Simulation summary

LDA predicts that Ba3SrTa2O9 (space group P-3m1) has an E_form of -3.4 eV per atom.
GGA-PBEsol gives trinickel silicide (space group Pm3̄m, No. 221) an E_form of -0.5 eV per atom. Measurements on it find a formation enthalpy of -149 kJ/mol, or -0.386 eV/atom (298 K).
r2SCAN+SOC gives F2 H3 K5 (space group C2/m, No. 12) (remark: doubtful: it includes the strain energy of another functional's geometry) an E_form of -1.3 eV per atom.
GGA-PBEsol predicts that Cs1 Pb1 Rb1 S4 Th1 (space group P2/m, No. 10) has an E_form of -1.4 eV per atom.
mBEEF gives SrCaCd (space group P4/nmm) an E_form of -0.3 eV per atom.
TM predicts that Al1 Ga2 Pt2 Zn2 (space group R3̄m, No. 166) (remark: doubtful: it includes the strain energy of another functional's geometry) has an E_form of -0.4 eV per atom.
MS-PBEl predicts that Ir1 Mo1 Pt1 Ta1 (space group Pmmm, No. 47) has an E_form of -0.6 eV per atom.
SevenNet-l3i5 (machine-learned potential) gives Hf2 N1 W1 (space group Immm, No. 71) an E_form of -0.7 eV per atom.